DFT results

Crystal  System  Method  Remark  Result
wurtzite GaN with 8.33% In on the cation sublattice  (0001) film, 0% biaxial strain, one Ga₄₄In₄N₄₈ SQS, single-domain  DFT (PBEsol)  not checked against measurements  elastic constant C11 328 GPa; elastic constant C12 126 GPa; elastic constant C13 93 GPa; elastic constant C33 362 GPa; elastic constant C44 86 GPa
polar Pca2₁ HfO₂ containing Sc on 18.8% of cation sites together with compensating O-site vacancies on 4.69% of O sites  zero external stress, one Hf₂₆Sc₆O₆₁ SQS supercell, one domain, index 1 for the long axis and 3 for the polar axis, pointing along P relative to fluorite  hybrid DFT (HSE06)  not checked against measurements; the polar phase is strongly distorted; a more distorted form of the stress-free polar phase is lower  elastic constant C11 322 GPa; elastic constant C22 391 GPa; elastic constant C33 409 GPa; elastic constant C23 121 GPa; elastic constant C13 85 GPa; elastic constant C12 114 GPa
wurtzite Al₀.₇₅Sc₀.₂₅N with 8.33% La on the cation sublattice  (0001) film, 0% biaxial strain, one Al₃₂Sc₁₂La₄N₄₈ SQS, single-domain  DFT (LDA)  not checked against measurements  elastic constant C11 266 GPa; elastic constant C12 146 GPa; elastic constant C13 124 GPa; elastic constant C33 221 GPa; elastic constant C44 80 GPa
polar orthorhombic (Pca21) HfO2 with Fe on 6.25% of the cation sites and compensating vacancies on 1.56% of the O sites  stress-free, one quasi-random Hf30Fe2O63 cell, single domain, axis 1 the long one and 3 along the polarization as counted from fluorite  r²SCAN+rVV10  not checked against measurements  elastic constant C11 358 GPa; elastic constant C22 392 GPa; elastic constant C33 393 GPa; elastic constant C23 125 GPa; elastic constant C13 100 GPa; elastic constant C12 133 GPa
polar orthorhombic (Pca21) HfO2 with Mo on 6.25% of the cation sites and compensating vacancies on 3.12% of the cation sites  stress-free, one quasi-random Hf29Mo2O64 cell, single domain, axis 1 the long one and 3 along the polarization as counted from fluorite  DFT (r2SCAN)  not checked against measurements  elastic constant C11 274 GPa; elastic constant C22 348 GPa; elastic constant C33 350 GPa; elastic constant C23 104 GPa; elastic constant C13 69 GPa; elastic constant C12 94 GPa
wurtzite GaN with 8.33% Lu on the cation sublattice  (0001) film, +2% biaxial strain, one Ga₄₄Lu₄N₄₈ SQS, single-domain  DFT (r2SCAN)  not checked against measurements  elastic constant C11 297 GPa; elastic constant C12 106 GPa; elastic constant C13 96 GPa; elastic constant C33 303 GPa; elastic constant C44 94 GPa
wurtzite AlN with 8.33% Cr on the cation sublattice  stress-free, Al₄₄Cr₄N₄₈ SQS supercell, one configuration, monodomain  hybrid DFT (HSE06)  not checked against measurements  elastic constant C11 344 GPa; elastic constant C12 190 GPa; elastic constant C13 122 GPa; elastic constant C33 328 GPa; elastic constant C44 116 GPa
polar orthorhombic ZrO₂ with Si substituting for 6.25% of the cations  zero external stress, one Zr₃₀Si₂O₆₄ SQS supercell, one domain, index 1 for the long axis and 3 for the polar axis, pointing along P relative to fluorite  DFT (LDA)  not checked against measurements  elastic constant C11 332 GPa; elastic constant C22 370 GPa; elastic constant C33 379 GPa; elastic constant C23 133 GPa; elastic constant C13 117 GPa; elastic constant C12 132 GPa
polar orthorhombic HfO₂ (space group Pca2_1) with 12.5% of the cations replaced by Lu and 12.5% by Nb  zero external stress, one Hf₂₄Lu₄Nb₄O₆₄ SQS supercell, one domain, index 1 for the long axis and 3 for the polar axis, pointing along P relative to fluorite  r²SCAN+rVV10  not checked against measurements  elastic constant C11 372 GPa; elastic constant C22 395 GPa; elastic constant C33 382 GPa; elastic constant C23 127 GPa; elastic constant C13 108 GPa; elastic constant C12 142 GPa
wurtzite AlN with 16.7% Y on the cation sublattice  (0001) film, +3% biaxial strain, one Al₄₀Y₈N₄₈ SQS, single-domain  r²SCAN+rVV10  not checked against measurements  elastic constant C11 282 GPa; elastic constant C12 109 GPa; elastic constant C13 109 GPa; elastic constant C33 240 GPa; elastic constant C44 110 GPa
polar orthorhombic (Pca21) Hf0.5Zr0.5O2 with Al on 6.25% of the cation sites, Ge on 3.12% of the cation sites and compensating vacancies on 1.56% of the O sites  stress-free, one quasi-random Zr15Hf14Al2GeO63 cell, single domain, axis 1 the long one and 3 along the polarization as counted from fluorite  DFT (r2SCAN)  not checked against measurements  elastic constant C11 278 GPa; elastic constant C22 387 GPa; elastic constant C33 393 GPa; elastic constant C23 134 GPa; elastic constant C13 82 GPa; elastic constant C12 115 GPa
polar Pca2₁ Hf₀.₅Zr₀.₅O₂ containing Ga on 6.25% of cation sites together with compensating O-site vacancies on 1.56% of O sites  zero external stress, one Hf₁₅Zr₁₅Ga₂O₆₃ SQS supercell, one domain, index 1 for the long axis and 3 for the polar axis, pointing along P relative to fluorite  r²SCAN+rVV10  not checked against measurements  elastic constant C11 338 GPa; elastic constant C22 392 GPa; elastic constant C33 397 GPa; elastic constant C23 133 GPa; elastic constant C13 104 GPa; elastic constant C12 134 GPa
polar orthorhombic (Pca21) Hf0.5Zr0.5O2 with Gd on 12.5% of the cation sites and Ta on 12.5% of the cation sites  stress-free, one quasi-random Hf12Zr12Gd4Ta4O64 cell, single domain, axis 1 the long one and 3 along the polarization as counted from fluorite  DFT (r2SCAN)  not checked against measurements  elastic constant C11 301 GPa; elastic constant C22 373 GPa; elastic constant C33 358 GPa; elastic constant C23 120 GPa; elastic constant C13 86 GPa; elastic constant C12 117 GPa
polar orthorhombic Hf₀.₅Zr₀.₅O₂ with Ti substituting for 6.25% of the cations  zero external stress, one Hf₁₅Zr₁₅Ti₂O₆₄ SQS supercell, one domain, index 1 for the long axis and 3 for the polar axis, pointing along P relative to fluorite  DFT (LDA)  not checked against measurements  elastic constant C11 399 GPa; elastic constant C22 401 GPa; elastic constant C33 384 GPa; elastic constant C23 132 GPa; elastic constant C13 121 GPa; elastic constant C12 159 GPa
wurtzite Ga₀.₇₅Sc₀.₂₅N with 4.17% B on the cation sublattice  stress-free, Ga₃₄Sc₁₂B₂N₄₈ SQS supercell, one configuration, monodomain  hybrid DFT (HSE06)  not checked against measurements  elastic constant C11 312 GPa; elastic constant C12 142 GPa; elastic constant C13 121 GPa; elastic constant C33 273 GPa; elastic constant C44 87 GPa
polar Pca2₁ HfO₂ containing Be on 3.12% of cation sites together with compensating O-site vacancies on 1.56% of O sites  zero external stress, one Hf₃₁BeO₆₃ SQS supercell, one domain, index 1 for the long axis and 3 for the polar axis, pointing along P relative to fluorite  r²SCAN+rVV10  not checked against measurements  elastic constant C11 378 GPa; elastic constant C22 391 GPa; elastic constant C33 377 GPa; elastic constant C23 124 GPa; elastic constant C13 113 GPa; elastic constant C12 148 GPa
wurtzite AlN with 16.7% B on the cation sublattice  stress-free, Al₄₀B₈N₄₈ SQS supercell, one configuration, monodomain  hybrid DFT (HSE06)  not checked against measurements  elastic constant C11 440 GPa; elastic constant C12 149 GPa; elastic constant C13 122 GPa; elastic constant C33 407 GPa; elastic constant C44 134 GPa
polar orthorhombic ZrO₂ with Ti substituting for 6.25% of the cations  ε_biax = -3%, (111) film, one Zr₃₀Ti₂O₆₄ SQS, monodomain, axes: 1 long, 3 along P (P = 0 in fluorite)  r²SCAN+rVV10  not checked against measurements  elastic constant C11 438 GPa; elastic constant C22 395 GPa; elastic constant C33 352 GPa; elastic constant C23 125 GPa; elastic constant C13 133 GPa; elastic constant C12 186 GPa
polar orthorhombic (Pca21) ZrO2 with Ga on 6.25% of the cation sites and compensating vacancies on 1.56% of the O sites  (001) film at +3% biaxial strain, one quasi-random Zr30Ga2O63 cell, single domain, axis 1 the long one and 3 along the polarization as counted from fluorite  r²SCAN+rVV10  not checked against measurements; the polar phase is strongly distorted  elastic constant C11 168 GPa; elastic constant C22 326 GPa; elastic constant C33 333 GPa; elastic constant C23 108 GPa; elastic constant C13 60 GPa; elastic constant C12 34 GPa
polar orthorhombic HfO₂ with Si substituting for 6.25% of the cations  ε_biax = +1%, (001) film, one Hf₃₀Si₂O₆₄ SQS, monodomain, axes: 1 long, 3 along P (P = 0 in fluorite)  DFT (PBEsol)  not checked against measurements; the polar phase is strongly distorted  elastic constant C11 239 GPa; elastic constant C22 362 GPa; elastic constant C33 367 GPa; elastic constant C23 132 GPa; elastic constant C13 80 GPa; elastic constant C12 97 GPa
magnesium- and tungsten-codoped wurtzite AlN, with 6.25% and 2.08% of cation sites occupied, respectively  stress-free, Al₄₄Mg₃WN₄₈ SQS supercell, one configuration, monodomain  DFT (r2SCAN)  not checked against measurements  elastic constant C11 381 GPa; elastic constant C12 135 GPa; elastic constant C13 106 GPa; elastic constant C33 336 GPa; elastic constant C44 116 GPa
wurtzite AlN with La on 33.3% of the cation sites  (0001) film at 0% biaxial strain, one quasi-random Al32La16N48 cell, single domain  r²SCAN+rVV10  not checked against measurements  elastic constant C11 201 GPa; elastic constant C12 114 GPa; elastic constant C13 102 GPa; elastic constant C33 239 GPa; elastic constant C44 43 GPa
polar orthorhombic (Pca21) HfO₂  (011) film, +3% biaxial strain, single domain, axis 1 = long axis, axis 3 ∥ P (fluorite reference)  DFT (r2SCAN)  not checked against measurements  elastic constant C11 71 GPa; elastic constant C22 351 GPa; elastic constant C33 343 GPa; elastic constant C23 89 GPa; elastic constant C13 -20 GPa; elastic constant C12 27 GPa
wurtzite AlN with Mg on 25% of the cation sites and Ta on 12.5% of the cation sites  (0001) film at -2% biaxial strain, one quasi-random Al30Mg12Ta6N48 cell, single domain  r²SCAN+rVV10  not checked against measurements  elastic constant C11 332 GPa; elastic constant C12 150 GPa; elastic constant C13 114 GPa; elastic constant C33 287 GPa; elastic constant C44 84 GPa